Computed values

SnSSe [No. 8] by DFT-LDA => electron band mass 0.35 m_0